Calculated properties

We ran transition-state theory on optB88-vdW//r2SCAN+rVV10 on the reaction Co(C5H5)* + H2 → CoH* + CpH on methylated amorphous SiO2 (a model of SiOCH), with 2.8 Si-CH3 and 1.4 OH per nm², carrying the product of O-H* + CoCp2 → O-Co(C5H5)* + CpH (1.45 nm² cell, gas at 10 Pa) (remark: not checked against measurements; a spin crossing wasn't calculated; one patch of a glass that a learned potential made; the precursor's own reaction is doubtful; the slab may have a lower form) and found that its Arrhenius activation energy referenced to the adsorbed state at 250 °C is 0.67 eV, its log10 k_fwd (k_fwd in s⁻¹, adsorbed reactant) at 250 °C is 5.6, its decadic logarithm of the reverse reaction rate constant, k in s⁻¹, at 250 °C is 11.8 and its log10(r_fwd / s⁻¹) per site at 250 °C, reverse reaction neglected is 0.1.
We ran transition-state theory on rev-vdW-DF2//r2SCAN+rVV10 on the reaction MoCl5 → MoCl4* + Cl* at a full inhibitor layer of acetone (bound by acetone → C3H5O* + ½ H2; 3.4 per nm²), less one molecule per cell, on clean TiN(100) (10 Pa gas pressure, 1.78 nm² cell) (remark: not checked against measurements; from a constrained structure, not a true saddle; with estimated vibrations) and found that its Arrhenius activation energy referenced to the adsorbed state at 400 °C is 0.91 eV, its log10 k_fwd (k_fwd in s⁻¹, adsorbed reactant) at 400 °C is 6.4, its decadic logarithm of the reverse reaction rate constant, k in s⁻¹, at 400 °C is 10.8 and its log10(r_fwd / s⁻¹) per site at 400 °C, reverse reaction neglected is 4.1.